Simulation summary

When Ba₂Mg₂O₂SeTe [P3m1] is calculated with SevenNet-0 (machine-learned potential), the Voigt–Reuss–Hill shear modulus is 19.33 GPa, the aggregate Young's modulus Y (VRH) is 51.22 GPa, the stiffness matrix element C11 is 76.53 GPa, the stiffness matrix element C12 is 39.84 GPa, the stiffness matrix element C13 is 35.99 GPa and the stiffness matrix element C33 is 64.24 GPa.
When CdHgZn₂Te₃Se [Cm] is calculated with PET-OMat-S (machine-learned potential), the Voigt–Reuss–Hill shear modulus is 17.00 GPa, the aggregate Young's modulus Y (VRH) is 44.65 GPa, the largest normal-mode wavenumber at the simulation cell's Brillouin-zone center is 181.3 cm-1, the alloy formation enthalpy from the Cm parent compounds CdHgZn₂Te₄ and CdHgZn₂Se₄ is 6.215 meV/atom, the Voigt-Reuss-Hill Poisson ratio ν_VRH is 0.313 and the speed of sound (longitudinal, polycrystalline) is 3.234 km/s.
When Ba₂SrO₃ [P3̄m1] is calculated with rigid-ion Morse (force field), the Voigt–Reuss–Hill shear modulus is 32.43 GPa, the aggregate Young's modulus Y (VRH) is 82.97 GPa, the stiffness matrix element C11 is 102.3 GPa, the stiffness matrix element C12 is 35.48 GPa, the stiffness matrix element C13 is 49.22 GPa and the stiffness matrix element C33 is 91.32 GPa.
When Cd₂MgSTe₂ [I4̄m2] is calculated with PET-OMAD-S+D3(BJ) (machine-learned potential), the Voigt–Reuss–Hill shear modulus is 11.52 GPa, the aggregate Young's modulus Y (VRH) is 31.97 GPa, the stiffness matrix element C11 is 71.13 GPa, the stiffness matrix element C12 is 28.69 GPa, the stiffness matrix element C13 is 42.54 GPa and the stiffness matrix element C33 is 57.70 GPa.
We ran rVV10 on PbCdBr₂I₂ [C2/m] and found that its Voigt–Reuss–Hill shear modulus is 7.77 GPa, its aggregate Young's modulus Y (VRH) is 20.50 GPa and its Voigt-Reuss-Hill Poisson ratio ν_VRH is 0.318.
When Cs2Mg2Si2O7 [P-31m] is calculated with PET-OMAD-S (machine-learned potential), the Voigt–Reuss–Hill shear modulus is 58.82 GPa, the aggregate Young's modulus Y (VRH) is 149.4 GPa, the stiffness matrix element C11 is 200.1 GPa, the stiffness matrix element C12 is 81.03 GPa, the stiffness matrix element C13 is 40.38 GPa and the stiffness matrix element C33 is 250.9 GPa.
We ran PET-MAD-S 1.6 (machine-learned potential) on Ir₂CuAl [P4mm] and found that its Voigt–Reuss–Hill shear modulus is 98.02 GPa, its aggregate Young's modulus Y (VRH) is 256.7 GPa, its stiffness matrix element C11 is 310.5 GPa, its stiffness matrix element C12 is 171.0 GPa, its stiffness matrix element C13 is 200.4 GPa and its stiffness matrix element C33 is 258.9 GPa.
We ran BEEF-vdW on HfZrTiSe₆ [P312] and found that its Voigt–Reuss–Hill shear modulus is 14.03 GPa, its aggregate Young's modulus Y (VRH) is 34.27 GPa, its stiffness matrix element C11 is 96.98 GPa, its stiffness matrix element C12 is 19.97 GPa and its stiffness matrix element C13 is 2.93 GPa.
We ran MACE-MPA-0 (machine-learned potential) on TiRuWN₃ [P6̄] and found that its Voigt–Reuss–Hill shear modulus is 121.0 GPa, its aggregate Young's modulus Y (VRH) is 317.0 GPa, its stiffness matrix element C11 is 487.7 GPa, its stiffness matrix element C12 is 198.1 GPa, its stiffness matrix element C13 is 139.1 GPa and its stiffness matrix element C33 is 581.6 GPa.
We ran GGA-PBEsol on Na₂HgSiSSe₃ [Cm] and found that its Voigt–Reuss–Hill shear modulus is 10.55 GPa, its aggregate Young's modulus Y (VRH) is 28.22 GPa, its Voigt-Reuss-Hill Poisson ratio ν_VRH is 0.338, its speed of sound (longitudinal, polycrystalline) is 3.064 km/s and its polycrystalline transverse sound velocity is 1.516 km/s.
We ran MACE-MPA-0 (machine-learned potential) on Cu₂Sn₂As₃Sb [C2] and found that its Voigt–Reuss–Hill shear modulus is 17.86 GPa, its aggregate Young's modulus Y (VRH) is 48.47 GPa, its Voigt-Reuss-Hill Poisson ratio ν_VRH is 0.357, its speed of sound (longitudinal, polycrystalline) is 3.770 km/s, its polycrystalline transverse sound velocity is 1.777 km/s and its Debye temperature derived from elastic moduli is 200.7 K.
When YScInN₃ [I4mm] is calculated with PET-OMat-S (machine-learned potential), the Voigt–Reuss–Hill shear modulus is 99.40 GPa, the aggregate Young's modulus Y (VRH) is 247.1 GPa, the stiffness matrix element C11 is 310.4 GPa, the stiffness matrix element C12 is 58.96 GPa, the stiffness matrix element C13 is 115.9 GPa and the stiffness matrix element C33 is 238.3 GPa.
We ran EAM (force field) on MoAg [P2₁/m] (remark: doubtful) and found that its Voigt–Reuss–Hill shear modulus is 37.01 GPa, its aggregate Young's modulus Y (VRH) is 101.0 GPa, its Voigt-Reuss-Hill Poisson ratio ν_VRH is 0.365, its speed of sound (longitudinal, polycrystalline) is 4.239 km/s, its polycrystalline transverse sound velocity is 1.954 km/s and its Debye temperature derived from elastic moduli is 252.7 K.
When GaAlB₂N₄ [Cm] is calculated with SevenNet-l3i5 (machine-learned potential), the Voigt–Reuss–Hill shear modulus is 96.09 GPa, the aggregate Young's modulus Y (VRH) is 255.8 GPa, the Voigt-Reuss-Hill Poisson ratio ν_VRH is 0.331, the theoretical Vickers hardness (H_v, empirical model) is 14.51 GPa, the speed of sound (longitudinal, polycrystalline) is 9.413 km/s and the polycrystalline transverse sound velocity is 4.730 km/s.
When Pd₆Ge₂Si [P6̄2m] is calculated with MACE-MPA-0 (machine-learned potential), the Voigt–Reuss–Hill shear modulus is 50.41 GPa, the aggregate Young's modulus Y (VRH) is 136.9 GPa, the stiffness matrix element C11 is 231.6 GPa, the stiffness matrix element C12 is 130.2 GPa, the stiffness matrix element C13 is 140.1 GPa and the stiffness matrix element C33 is 172.5 GPa.
When Sn₂Ge₂Te₇Se [P1] is calculated with PET-MAD-S 1.6 (machine-learned potential), the Voigt–Reuss–Hill shear modulus is 8.96 GPa, the aggregate Young's modulus Y (VRH) is 23.33 GPa, the largest normal-mode wavenumber at the simulation cell's Brillouin-zone center is 267.2 cm-1, the alloy formation enthalpy from the P4̄2c parent compounds SnGeSe₄ and SnGeTe₄ is 2.365 meV/atom, the Voigt-Reuss-Hill Poisson ratio ν_VRH is 0.301 and the speed of sound (longitudinal, polycrystalline) is 2.451 km/s.